Computed values

## Lu-doped polar orthorhombic HfO2 (Pca2₁) with Lu on 6.25% of cation sites and charge-compensating vacancies on 1.56% of O sites, clamped to the polar phase's (001) plane at 0% biaxial strain, in its own lowest orientation, one quasi-random Hf30Lu2O63 cell
DFT (PBEsol) results
remark: not checked against measurements
energy difference from the polar Pca2_1 film, E − E_film(Pca2_1): 0.0 meV per formula unit

## 2H-AlN, C(N)–Y(Al) pair, charge 0, spin 1/2, about C3v symmetry, nucleus: N with 4 Al at 1.92 to 1.95 Å and 1 Y at 2.98 Å, 5.2 Å from the atom with the most spin
r2SCAN on HSE06 geometries results
¹⁴N NQCC: 0.39 MHz
atomic spin population (Voronoi partitioning): 0.007 electrons

## amorphous SiO2 surface with an F coverage of 4.1 nm⁻², ligand transfer F* + SiCl(CH3)3 → Cl* + SiF(CH3)3, which hands Cl to a top Si atom (originally bonded to 3 O and 1 F), 1.45 nm² cell
r2SCAN+rVV10 results
remark: one patch of a glass that a learned potential made; the surface is metastable, as it has a lower form
change in zero-point energy from the adsorbed state to the transition state: -0.01 eV
zero-point energy correction to the transition-state energy, relative to the separated reactants: 0.02 eV
ZPVE correction to the adsorption energy before reaction: 0.03 eV
change in zero-point energy from the separated reactants to the separated products: -0.01 eV

## Al4Sb3As in P-43m, vanadium (V, which isn't a vacancy) on Al's site, an ordered alloy, with the pure elements as reservoirs
r2SCAN+rVV10 with HSE06 band edges results
remark: not checked against measurements
defect formation energy with E_F halfway between the VBM and CBM: 1.20 eV
energetically most favorable charge state, Fermi level halfway between VBM and CBM: 0.00 e

## HfSiO4 in I41/amd, Sn on Hf's site, charge -1, spin 1/2, about D2d symmetry, nucleus: O with 1 Si at 1.61 Å, 1 Hf at 2.17 Å and 1 Sn at 2.20 Å, 2.2 Å from the atom with the most spin, mean of 4 alike
hybrid DFT (HSE06) results
remark: this charge is never the stable one
spin-up minus spin-down p occupation in the atom's PAW sphere: 0.049 electrons

## a-Ga-Zn-O (cation ratio Ga:Zn = 5:1), Ga atom (bonded to 4 O; 3.50 Å from the defect) at an O vacancy (charge 0; the missing O was bonded to 2 Ga and 1 Zn; nearest metals Ga at 1.6 Å, Ga at 1.7 Å, Zn at 2.6 Å, Ga at 3.0 Å and Ga at 3.3 Å)
DFT (r2SCAN) results
remark: such values missed their lab check; a learned potential made the glass
C_Q (e²qQ/h) of ⁷¹Ga: -7.7 MHz
asymmetry parameter η of the electric field gradient tensor: 0.81

## monoclinic HfO2, Sn(Hf)–Li(i) pair, net spin 0 μB at charge +1 and 1 μB at charge 0
hybrid DFT (HSE06) results
remark: one charge is never the lowest (negative U); such energies were too low in their lab check
Franck-Condon photoionization energy for electron release from charge 0: 2.55 eV

## interstitial O near the interface of SiO2 on the polar faces of 4H-SiC (model 3), 0.1 Å into the 4H-SiC from interface 1, the Si face, (0001), of 4H-SiC against SiO2, bonded to 1 C + 1 Si at charge 0
HISS results
remark: one site in one model; shallow levels aren't counted
charge state stable throughout the bandgap of 4H-SiC: 0.00 e